Simulation summary

V2CrB6 in P6/mmm, (10-10) surface, 4.4 Å film by r2SCAN meta-GGA -> net spin moment 0.01 Bohr magnetons per atom
Cs2RbMnO4 in Imm2, (100) surface, 6.3 Å film by HISS -> net spin moment 0.25 Bohr magnetons per atom
Fe₂Co₂PtNi in P3̄m1, No. 164, (101̄0)-oriented surface, 14.0 Å thick by HSE06 hybrid DFT -> net spin moment 1.91 Bohr magnetons per atom
Co3Cu4 in Imm2 by r2SCAN meta-GGA -> net spin moment 0.78 Bohr magnetons per atom
CaMnSb₂ in P4/nmm, No. 129, (100)-oriented surface, 10.7 Å thick by HSE06 hybrid DFT (remark: not the ground state) -> net spin moment 1.09 Bohr magnetons per atom
FePt₃Ga in C2/c, No. 15, (001)-oriented surface, 4.4 Å thick by r2SCAN meta-GGA -> net spin moment 0.86 Bohr magnetons per atom
Co₆BSn₂ in Fm3̄m, No. 225, (111)-oriented surface, 8.6 Å thick by HSE06 hybrid DFT (remark: doubtful) -> net spin moment 1.20 Bohr magnetons per atom
Ir₆CoGa₅ in Immm, No. 71, (001)-oriented surface, 6.4 Å thick by r2SCAN meta-GGA -> net spin moment 0.27 Bohr magnetons per atom
Ti₄FePd₃ in P4/mmm, No. 123, (110)-oriented surface, 4.0 Å thick by DFT (PBEsol) -> net spin moment 0.25 Bohr magnetons per atom
CrOCl in Pmmn, No. 59, 2D slab, number of layers: 1 by LDA+U -> net spin moment 1.00 Bohr magnetons per atom
U2N2Te in I4/mmm, (101) surface, 7.3 Å film by r2SCAN meta-GGA -> net spin moment 0.80 Bohr magnetons per atom
Mn₄VFeGe₂N₂ in I422, No. 97 by r2SCAN meta-GGA (remark: doubtful) -> net spin moment 1.30 Bohr magnetons per atom
RuIr₃Co, thin film exposing the (001) face, thickness: approx. 10 Å, indexing: ordered cell, substitution: Ni for outermost Ir by HSEsol -> net spin moment 1.13 Bohr magnetons per atom
HoSI in Pmmn, No. 59 by r²SCAN+D3(BJ) -> net spin moment 1.33 Bohr magnetons per atom
EuTl₃ in Pm3̄m, No. 221 by PBEsol+SOC -> net spin moment 1.75 Bohr magnetons per atom
Fe₂Ge in P6̄2m, No. 189, (101̄0)-oriented surface, 11.4 Å thick by r2SCAN meta-GGA -> net spin moment 1.69 Bohr magnetons per atom